Calculated properties

rhombohedral Bi2Te3 (space group R-3m), Bi-site W by r²SCAN+rVV10 with HSE06 band edges (remark: spin-orbit coupling matters here, and is left out; less sure for a partly filled d or f shell; a charge may not be stable; this method missed its lab check) -> (3+/2+) level relative to the valence band maximum 0.11 eV, (3+/2+) level's depth below the conduction band minimum 0.74 eV, (2+/+) level relative to the valence band maximum 0.13 eV, (2+/+) level's depth below the conduction band minimum 0.72 eV, (+/0) level relative to the valence band maximum 0.27 eV, (+/0) level's depth below the conduction band minimum 0.57 eV
wurtzite AlN (space group P6_3mc), Al-site Si adjacent to Al-site Ca, most stable geometry for each charge state by DFT (r2SCAN) (remark: not checked against measurements) -> (+/0) level relative to the valence band maximum 0.24 eV, pressure coefficient of the (+1/0) transition level relative to the valence band maximum 1 meV/GPa, linear pressure coefficient of E_CBM − ε(+1/0) 41 meV/GPa
zircon-type ZrSiO4, Si-site Cr by r²SCAN with HSE06 band edges (remark: less sure for a partly filled d or f shell; the host's gap may be too narrow; this method missed its lab check) -> (-/2-) level relative to the valence band maximum 5.55 eV, (-/2-) level's depth below the conduction band minimum 0.90 eV
Re adatom defect in free-standing monolayer WS2 (2H phase) by hybrid DFT (HSE06) (remark: the same atoms are lower as another defect; such values missed their lab check) -> (+/0) level relative to the valence band maximum 1.24 eV, (+/0) level's depth below the conduction band minimum 1.12 eV, (+1/0) charge transition level relative to the vacuum level -4.87 eV, (0/-) level relative to the valence band maximum 1.96 eV, (0/-) level's depth below the conduction band minimum 0.40 eV, (0/-1) charge transition level relative to the vacuum level -4.16 eV
Ga-for-Mo substitution in a freestanding 2H-phase MoTe2 monolayer by r²SCAN+rVV10 + SOC (remark: such values missed their lab check) -> (-/2-) level relative to the valence band maximum 1.19 eV, (-/2-) level's depth below the conduction band minimum -0.15 eV, (-1/-2) charge transition level relative to the vacuum level -3.75 eV
cubic ordered Mg0.75Cd0.25Te (space group P-43m), As interstitial, atomically ordered alloy by G0W0 from r²SCAN + r²SCAN+rVV10 relaxation energies (remark: a lower state may be missing; spin-orbit coupling matters here, and is left out; a charge may not be stable; the host's gap may be too narrow; not converged with the cell's size; not checked against measurements) -> (+/0) level relative to the valence band maximum 1.78 eV, (0/-) level relative to the valence band maximum 1.75 eV
rutile (TiO2), Ti-site Pd, total magnetic moment 1 μB for q = -1 and 2 μB for q = -2 by DFT (r2SCAN) (remark: depends on the cell's size; this method missed its lab check) -> (-/2-) level relative to the valence band maximum 1.49 eV, (-/2-) level's depth below the conduction band minimum 0.72 eV
cubic BN (space group F-43m), B-site Ce by hybrid DFT (HSE06) (remark: not converged with the cell's size; less sure for a partly filled d or f shell; the host's gap may be too narrow; not checked against measurements) -> (+/0) level relative to the valence band maximum 3.62 eV, (+/0) level's depth below the conduction band minimum 2.17 eV
cubic ordered In0.25Al0.75P (space group P-43m), Al-site Ca, atomically ordered alloy by r²SCAN with HSE06 band edges + a polaron self-interaction correction (remark: not converged with the cell's size; may be too deep; the host's gap may be too narrow; this method missed its lab check) -> (0/-) level relative to the valence band maximum 0.53 eV, (0/-) level's depth below the conduction band minimum 1.87 eV
ordered Hf0.5Zr0.5O2 (space group Pc), H interstitial adjacent to Hf-site W, total magnetic moment 0 μB for q = +3 and 1 μB for q = +2 by HISS (remark: the pair isn't bound at some charges; this method missed its lab check) -> (3+/2+) level relative to the valence band maximum 3.26 eV, (3+/2+) level's depth below the conduction band minimum 3.24 eV
YAG (Al5Y3O12), Y-site Re by hybrid DFT (HSE06) (remark: spin-orbit coupling matters here, and is left out; less sure for a partly filled d or f shell; the host's gap may be too narrow) -> (0/-) level relative to the valence band maximum 4.82 eV, (0/-) level's depth below the conduction band minimum 1.47 eV, (-/2-) level relative to the valence band maximum 5.78 eV, (-/2-) level's depth below the conduction band minimum 0.50 eV
corundum (Al2O3), Al-site Na, total magnetic moment 3 μB for q = +1 and 2 μB for q = 0 by DFT (r2SCAN) (remark: the spin is unsure; this method missed its lab check) -> (+/0) level relative to the valence band maximum 0.22 eV, (+/0) level's depth below the conduction band minimum 6.93 eV
wurtzite InN (space group P63mc), Rh on In's site by r²SCAN with HSE06 band edges + a hydrogenic model with r²SCAN's band mass (remark: an unsure finite-size correction; less sure for a partly filled d or f shell; this method missed its lab check) -> (2+/+) level relative to the valence band maximum 0.66 eV, (2+/+) level's depth below the conduction band minimum 0.02 eV, (+/0) level relative to the valence band maximum 0.67 eV, (+/0) level's depth below the conduction band minimum 0.01 eV
alpha-quartz GeO2 (space group P3121), interstitial H, net spin 1 μB at charge 0 and 0 μB at charge -1 by DFT (r2SCAN) (remark: one charge is never the lowest (negative U); this method missed its lab check) -> (0/-) level relative to the valence band maximum 3.51 eV, (0/-) level's depth below the conduction band minimum 0.71 eV
cubic ordered ZnSe0.25S0.75 (space group P-43m), Zn-site Sb, atomically ordered alloy by DD-RSH-CAM -> (+/0) level relative to the valence band maximum 2.54 eV, (+/0) level's depth below the conduction band minimum 1.17 eV, (0/-) level relative to the valence band maximum 3.13 eV, (0/-) level's depth below the conduction band minimum 0.58 eV
tetragonal ordered In0.5Al0.5P (space group P-4m2), P-site Si by r²SCAN with HSE06 band edges (remark: not converged with the cell's size; a charge may not be stable; this method missed its lab check) -> (+/0) level relative to the valence band maximum 0.07 eV, (+/0) level's depth below the conduction band minimum 2.20 eV
Ga_i in amorphous HfO2, ensemble mean over amorphous models, lowest-energy site in each by PBEsol on r²SCAN geometries (remark: not checked against measurements; a learned potential made the glass; charge or spin leaves the guest in some cells; this method may prefer other sites) -> (+/0) level relative to the valence band maximum 3.23 eV
P-for-W substitution in a freestanding 2H-phase WSe2 monolayer by rev-vdW-DF2 (remark: such values missed their lab check) -> (-/2-) level relative to the valence band maximum 2.16 eV, (-/2-) level's depth below the conduction band minimum -0.56 eV, (-1/-2) charge transition level relative to the vacuum level -3.16 eV
m-ZrO2, Zr-site Pd, net magnetization 2 μB (q = +2), 1 μB (q = +1), metastable geometry for q = +2 by DD-r²SCAN (remark: the same atoms are lower as another defect; the host itself traps this carrier about as well) -> (2+/+) level relative to the valence band maximum 0.66 eV, (2+/+) level's depth below the conduction band minimum 5.35 eV
ZB GaAs, Ga-site Au, total magnetic moment 3 μB for q = +1 and 2 μB for q = 0 by HISS (remark: the spin is unsure; this method missed its lab check) -> (+/0) level relative to the valence band maximum 0.03 eV, (+/0) level's depth below the conduction band minimum 1.69 eV
wurtzite BeO, vacancy on the Be sublattice adjacent to Be-site Li, most stable geometry for each charge state by hybrid DFT (HSE06) (remark: the pair may not be bound; not checked against measurements) -> (-/2-) level relative to the valence band maximum 2.43 eV, pressure coefficient of the (-1/-2) transition level relative to the valence band maximum 9 meV/GPa, linear pressure coefficient of E_CBM − ε(-1/-2) 41 meV/GPa
bixbyite In2O3 (space group Ia-3), interstitial N, net spin 0 μB at charge +3 and 1 μB at charge +2 by hybrid DFT (HSE06) -> (3+/2+) level relative to the valence band maximum 1.00 eV, (3+/2+) level's depth below the conduction band minimum 1.61 eV
Mg-for-S substitution in a freestanding 2H-phase MoS2 monolayer by rev-vdW-DF2 (remark: such values missed their lab check) -> (2+/+) level relative to the valence band maximum -0.53 eV, (2+/+) level's depth below the conduction band minimum 2.26 eV, (+2/+1) charge transition level relative to the vacuum level -6.69 eV, (+/0) level relative to the valence band maximum 0.46 eV, (+/0) level's depth below the conduction band minimum 1.26 eV, (+1/0) charge transition level relative to the vacuum level -5.70 eV
zircon-type HfSiO4, Si-site B, total magnetic moment 1 μB for q = 0 and 0 μB for q = -1 by DD-r²SCAN -> (0/-) level relative to the valence band maximum 2.02 eV, (0/-) level's depth below the conduction band minimum 6.57 eV
cubic ordered In0.25Al0.75As (space group P-43m), Al-site C, atomically ordered alloy by G0W0 from r²SCAN + r²SCAN relaxation energies (remark: a charge may not be stable; not converged with the cell's size; not checked against measurements) -> (-/2-) level relative to the valence band maximum 2.25 eV
Cl adatom defect in free-standing monolayer WTe2 (2H phase) by r²SCAN+rVV10 (remark: such values missed their lab check) -> (+/0) level relative to the valence band maximum 0.10 eV, (+/0) level's depth below the conduction band minimum 1.08 eV, (+1/0) charge transition level relative to the vacuum level -4.78 eV, (0/-) level relative to the valence band maximum 0.37 eV, (0/-) level's depth below the conduction band minimum 0.81 eV, (0/-1) charge transition level relative to the vacuum level -4.51 eV
β-Ga2O3, Ga-site vanadium, Ga site with O coordination number 6 and average bond distance 2.00 Å, supercell moment 0 μB for charge +2, 1 μB for charge +1, metastable atomic arrangement for charge +2 by DFT (r2SCAN) (remark: this method missed its lab check) -> (2+/+) level relative to the valence band maximum 0.68 eV, (2+/+) level's depth below the conduction band minimum 2.34 eV
zinc-blende GaSb (space group F-43m), Sb on Ga's site, net spin 0 μB at charge +2 and 1 μB at charge +1 by HISS (remark: this method missed its lab check) -> (2+/+) level relative to the valence band maximum 0.52 eV, (2+/+) level's depth below the conduction band minimum 0.56 eV
orthorhombic ordered Mg0.5Zn0.5O (space group Pmc2_1), O-site B, ordered alloy, 2a site coordinated by 2 Mg and 2 Zn at an average distance of 1.98 Å by DD-RSH-CAM (remark: an unsure finite-size correction; the host's gap may be too wide) -> (5+/3+) level relative to the valence band maximum 2.93 eV, (5+/3+) level's depth below the conduction band minimum 2.81 eV
zinc-blende ZnSe, vacancy on the Se sublattice, total magnetic moment 0 μB for q = +2 and 1 μB for q = +1 by HISS (remark: one charge is never the lowest (negative U); this method missed its lab check) -> (2+/+) level relative to the valence band maximum 2.22 eV, (2+/+) level's depth below the conduction band minimum 0.64 eV
Ga3AlP4 (space group P-43m), interstitial Si, an ordered alloy by DD-RSH-CAM (remark: a lower state may be missing; the guest may have taken a host atom's site; a charge may not be stable; this method missed its lab check) -> (0/2-) level relative to the valence band maximum 2.09 eV, (0/2-) level's depth below the conduction band minimum 0.28 eV
OH on Se's site in free-standing monolayer SnSe (puckered) by rev-vdW-DF2 (remark: such values missed their lab check) -> (+/-) level relative to the valence band maximum 0.73 eV, (+/-) level's depth below the conduction band minimum 0.28 eV, (+1/-1) charge transition level relative to the vacuum level -3.80 eV